Calculations on metacinnabar (mercury(II) sulfide) with PBE yield a longitudinal sound speed in the polycrystalline material of 3.156 km s⁻¹, a polycrystalline shear wave velocity of 1.467 km s⁻¹ and an elastic Debye temperature θ_D of 163.8 K. In the lab, HgS (cinnabar, P3121) shows a longitudinal speed of sound of 2.4 km/s and a transverse speed of sound of 1.27 km/s. In the lab, HgS (phase not stated) shows a Debye temperature of 152 K (calorimetric, extrapolated to 0 K).
Calculations on B2NP (P-6m2) with rev-vdW-DF2 yield a G_VRH of 45.45 GPa, a VRH-averaged elastic modulus E of 117.2 GPa, an elastic modulus C11 of 440.1 GPa, an elastic modulus C12 of 228.8 GPa and an elastic modulus C13 of 3.16 GPa.
Calculations on the lanthanum germanide LaGe3 (No. 221) with r2SCAN yield a calculated band-gap energy of 0.0 eV.
Calculations on HTaO3 (No. 167) with PBEsol yield a calculated band-gap energy of 2.4 eV. Experimentally, HTaO3 (phase not stated) has an optical gap of 4.7 eV (powder, described as N-doped, UV-vis diffuse reflectance).
With PBEsol, we obtain for ordered Hf0.5Ti0.5VN2 (No. 10) ((001)-plane biaxial strain: +3%) a first-shell V bond distance (max.) of 2.130 angstrom and a strain perpendicular to the (001) plane of -2.417 %.
With PBE, we obtain for the rhenium molybdenum oxide ReMoO6 (No. 65) ((100)-plane biaxial strain: +1.5%) a first-shell Mo bond distance (max.) of 1.954 angstrom and a strain perpendicular to the (100) plane of -0.463 %.
With r²SCAN+rVV10, we obtain for the Ti-W compound TiW2 (No. 65) ((001)-plane biaxial strain: +1.5%) a density of states N(E) averaged over approximately E_F ± 0.2 eV of 0.914 states/eV per atom, a strain energy per atom of 7.068 meV atom⁻¹ and an average in-plane stress (tensile positive) of 4.552 GPa.
Calculations on LaBiAl2O6 (P4/nbm) with PBE+D3 (remark: doubtful: it includes the strain energy of another functional's geometry) yield a formation enthalpy of -2.8 eV/atom.
Calculations on the Ta-Ni-Al compound TaNiAl2 (No. 139) with PBE yield a wavenumber of the lowest-lying optical phonon at the Brillouin zone centre (negative if imaginary) of 106.7 cm-1.
With PBE+D3(BJ), we obtain for ordered InP0.2As0.8 (No. 160) (remark: without LO-TO splitting) a highest Γ-point phonon frequency of 312 cm-1.
Calculations on calcium titanium trioxide (No. 221) (lattice fixed to that of PbTiO3) with MACE-MPA-0 (machine-learned potential) yield a G_VRH of 83.99 GPa, a VRH-averaged elastic modulus E of 209.0 GPa, an elastic modulus C11 of 244.3 GPa, an elastic modulus C12 of 82.02 GPa, an elastic modulus C44 of 85.94 GPa and a ν_H of 0.244. In the lab, CaTiO3 (perovskite, Pnma) shows a shear modulus of 104 GPa (isotropic aggregate). In the lab, unstrained CaTiO3 (perovskite, Pnma) shows a Poisson's ratio of 0.25.
Calculations on TaV2MoO6 (R3) with PBE yield an atomic volume of 11 Å^3/atom.
With PET-MAD-S 1.6+D3(BJ) (machine-learned potential), we obtain for W2MoS6 (P3m1) an atomic volume of 18 Å^3/atom.
Calculations on RbInSiO4 (P63) with PBE yield a conduction-band effective mass of 0.47 m0.
Calculations on La2SSe2 (No. 187) ((10-10)-plane biaxial strain: -0.5%) with PBE yield a wavenumber of the lowest-lying optical phonon at the Brillouin zone centre (negative if imaginary) of -52.04 cm-1, a ⟨ε_∞⟩ of 5.945 and a n_∞ (orientational average) of 2.438.
Calculations on ordered Sc0.25In0.5Ga0.25N (No. 156) (under an applied pressure of 5 GPa) with GW (G0W0@PBE) yield a calculated band-gap energy of 1.6 eV.